First-principles data

formula  symmetry  method  computed band gap [eV]
TiVCAs  P-3m1  r2SCAN  0.00
CsNaZnCl₄  P2₁/m  HSE06  5.98
SrMg₁₄NiO₁₆  Pmmm  HSE06  4.73
Sr₂ScO₃Cl  P4/nmm  HSE06  5.48